Simulation summary

With LAK ΔSCF on r2SCAN geometries, we obtain for an O atom (bonded to 4 Al at 1.79 to 2.16 Å; 3.9 Å into the amorphous Al2O3 from the electrode's outer plane) in a stack of amorphous Al<sub>2</sub>O<sub>3</sub> sandwiched between TiN(001) electrodes with 5.2 additional O atoms/nm² (remark: atoms' shifts narrowly missed their lab check; one small model of the interface; the stack has a lower, rebuilt form; the oxide's binding energies are probably too high) a core-level O 1s binding energy (from the Fermi level, calibrated to one measured line) of 531.80 eV.

Calculations on the gas-phase reaction Ti(NMe2)3 → Ti(NMe2)2 + NMe2 with ωB97M(2)//PBE0-D3(BJ) (remark: not checked against measurements) yield a bond dissociation enthalpy at 298 K of 357.2 kJ/mol.

With rev-vdW-DF2//r2SCAN+rVV10, we obtain for NO adsorbed on Si(100)-(2×1), with one H on each dimer atom (coverage 0.85 per nm², reacted: its N on 2 Si, inserted into a surface bond, and in the surface 1 Si-Si bond opened) (remark: not checked against measurements; other products may be lower) a reactive adsorption energy from the gas (negative if exothermic) of -1.40 eV.

Calculations on polar orthorhombic (Pca21) ZrO2 with Ga on 6.25% of the cation sites and compensating vacancies on 1.56% of the O sites ((111) film at -1% biaxial strain, one quasi-random Zr30Ga2O63 cell) with r2SCAN+rVV10 (remark: not checked against measurements; the polar phase is strongly distorted) yield a lattice constant a of 5.252 Å, a lattice constant b of 5.045 Å and a lattice constant c of 5.070 Å.

Calculations on the reaction Ru(C2H5)Cp(CO)2* → Ru(C2H4)Cp(CO)2* + H* on Ru(10-15) with r2SCAN+rVV10//rev-vdW-DF2 (remark: this method puts whole depositions too far uphill) yield a reaction energy (each species adsorbed separately) of -1.81 eV.

With HSE06, we obtain for V<sub>Hf</sub> in HfZrO<sub>4</sub> [Pc] (an ordered alloy, in its lowest form at each charge) (remark: not checked against measurements) a transition level above valence band (-2/-4) of 1.96 eV, a pressure coefficient of the transition level's height above the valence band (-2/-4) of 17 meV/GPa and a pressure coefficient of the transition level's depth below the conduction band (-2/-4) of -6 meV/GPa.

With HSE06 on r2SCAN geometries, we obtain for a Zn atom (bonded to 4 O at 1.93 to 2.01 Å) in amorphous InGaZnO4 of low density (4.75 g/cm³) (defect-free, quenched sample 4) (remark: such values missed their lab check; a learned potential made the glass) a quadrupole coupling C_Q of ⁶⁷Zn of 12.2 MHz.

With PBEsol, we obtain for the vacancy-mediated Cu self-diffusion jump in CuAl [C2/m] (2.63 Å jump with fractional vector -0.15, 0, -0.47, from the 4i Cu site whose nearest neighbor is Al at 2.38 Å to the 4i Cu site whose nearest neighbor is Al at 2.49 Å, cell with β = 125°) (remark: not checked against measurements) an energy barrier of 0.92 eV and an energy barrier of the reverse jump of 0.79 eV.

Calculations on the gas-phase dissociative ionization e⁻ + AlMe2Et → AlMe2 + C2H5⁺ + 2 e⁻ with PBE0-D3(BJ)//ωB97X-D3(BJ) (remark: not checked against measurements) yield a thermochemical threshold energy at 0 K of 11.26 eV.

Calculations on CsK<sub>2</sub> [P6<sub>3</sub>/mmc] with r2SCAN yield a lattice constant a of 9.231 Å and a lattice constant c of 15.074 Å. Measurements on it find a = 9.07, c = 14.76 Å (C14 Laves (MgZn2 type)).

With r2SCAN+rVV10, we obtain for a vacancy of O at the head-to-tail 90° domain wall on (101) in tetragonal PbTiO3 (charge +2, defect at (0.5, 0, 0.5) of the non-polar parent's cell, one defect per 89 Å² of wall) (remark: not checked against measurements; the periodic cell distorts the wall's potential step; uncorrected for its images' field, which can attract the wall) a binding energy to the wall (positive if they attract) of 0.236 eV and a size of its energy difference between the two domains of 0.001 eV.

Calculations on Ni solute at the Rh Σ5(210)[001] STGB (fcc) (substituting for Rh, 3.1 solute atoms per nm²) with r2SCAN (remark: the functionals differ on the solute's moment) yield a magnetic moment of the Ni solute of 0.70 μB.

With RPBE, we obtain for CaRh<sub>2</sub>Ge<sub>2</sub> [I4/mmm] (remark: not checked against measurements) a squared Drude plasma energy (along a) of 13.2 eV² and a squared Drude plasma energy (along c) of 24.5 eV².

Calculations on YNi<sub>2</sub>B<sub>2</sub>C [I4/mmm] (r2SCAN structure) with PBEsol + Boltzmann transport with a constant relaxation time (remark: the same calculation in r2SCAN missed its lab check on Hall coefficients for a constant mean free path) yield an ordinary weak-field Hall coefficient at 295 K (negative if electron-like) (field along a) of -1.43 ×10⁻¹⁰ m³/C, an ordinary weak-field Hall coefficient at 295 K (negative if electron-like) (field along c) of -2.25 ×10⁻¹⁰ m³/C and an ordinary weak-field Hall coefficient at 295 K (negative if electron-like) (averaged over directions) of -1.70 ×10⁻¹⁰ m³/C.

Calculations on one adsorbed Pt atom at a B-type step (triangular, {111}-like step face) on Pt(111) with transition-state theory on RPBE with PBEsol's prefactor (remark: the same calculation in r2SCAN+rVV10 missed its lab check on barriers; the program warned about an electronic state) yield a rate per path of hopping on the terrace (25 °C) of 5.4e+07 s⁻¹, a rate per path of hopping on the terrace (100 °C) of 4.4e+08 s⁻¹, a rate per path of hopping on the terrace (250 °C) of 4.8e+09 s⁻¹ and a rate per path of hopping on the terrace (400 °C) of 1.8e+10 s⁻¹.

With r2SCAN+rVV10 on rev-vdW-DF2 geometries, we obtain for an ordered monolayer of the thiol C10H5F17S (R-SH → RS* + H*, R = 1H,1H,2H,2H-perfluorodecyl, H* on a surface anion) on clean Cu<sub>2</sub>O(111) (1.61 molecules per nm², 1 per cell) (remark: not checked against measurements; a non-stoichiometric surface may be more stable; includes a rearrangement of the surface) a reaction energy per molecule (from the uncoated surface and the gas, negative if favourable) of -2.91 eV.

Calculations on the reaction Cl* + H* → HCl(g) (recombinative desorption) at neighbouring atoms of two dimers in one row (Ge-Cl and Ge-H) on otherwise H-covered Ge(001)-2×1, with one B atom as the first atom's partner in its dimer (no H on B, 2.56 nm² cell) with RPBE//r2SCAN+rVV10 (remark: r2SCAN+rVV10 missed its lab check on barriers; no saddle was found) yield an activation barrier of 1.51 eV.

With B2GP-PLYP-D3(BJ)//ωB97X-D3(BJ), we obtain for gaseous C2HF3 (name: trifluoroethylene) (remark: not checked against measurements; the ion is at best metastable) an anion vertical detachment energy of 1.10 eV.

Calculations on Ge<sub>Ga</sub> in GaP (charge +1, no free-carrier scattering, 1e20 defects/cm³) with r2SCAN + T-matrix and Boltzmann transport (remark: this method missed its lab check on dopants that give free carriers; the defect's scattering is probably a little low) yield a reduction of the lattice thermal conductivity at 300 K of 7.5 % and an added thermal resistivity at 300 K of 0.78 m K/kW.

Calculations on an isolated pair of neutral Kr and Pt atoms (lowest electronic state found, relative to the separate atoms) with scalar-relativistic PBE0 (remark: not checked against measurements) yield an interaction energy (0.8 Å apart) of 606.5 eV, an interaction energy (0.9 Å apart) of 372.0 eV and an interaction energy (1 Å apart) of 229.8 eV.

With LAK on r2SCAN geometries, we obtain for an O atom (neighbours In at 2.08 Å (which has 6 O), In at 2.13 Å (5 O), In at 2.14 Å (6 O), In at 2.55 Å (6 O); 2.46 Å from the defect) at interstitial H (charge -1; as H on metal; nearest metals In at 1.9 Å, In at 2.0 Å, Ga at 2.8 Å, Ga at 3.0 Å and In at 3.3 Å) in amorphous In-Ga-Zn oxide (In:Ga:Zn = 2:2:1) (remark: such values missed their lab check; a learned potential made the glass; usually not the lowest form at this charge) a quadrupole coupling C_Q of ¹⁷O of 2.66 MHz and a field-gradient asymmetry η of 0.25.

With r2SCAN on r2SCAN+rVV10 geometries, we obtain for a free-standing (100) film of 8 cation layers cut from tetragonal (P42/nmc) ZrO2 (indexed on a 3.6 × 3.6 × 5.2 Å cell, with 2 × (O replaced by 2 F) on each face per 37 Å² cell) (remark: not checked against measurements; rough, as the bare film leaves this phase) an energy change from the bare film (per O replaced by 2 F, taking up HF and giving off H2O, negative if favorable) of -2.118 eV.

Calculations on the gas-phase reaction Zr(OtBu)4 + H2O → Zr(OH)(OtBu)3 + tBuOH with ωB97M(2)//PBE0-D3(BJ) (remark: not checked against measurements; the saddle lies below the separated products; the reactants first form a complex; the barrier from the reactants' complex may be much higher) yield an activation enthalpy at 298 K (one step, from separated reactants) of -8.2 kJ/mol.

Calculations on a nearest-neighbor F<sub>i</sub>–H<sub>i</sub> pair in bixbyite In<sub>2</sub>O<sub>3</sub> (charge 0, C1 symmetry) with r2SCAN yield a bond length H-O (at the defect) of 0.979 Å, a distance H···O (to the nearest acceptor that the defect's H faces) of 1.911 Å, a mean distance from F to 2 In neighbours (for the defect's F) of 2.146 Å and a net spin moment of 0 μB.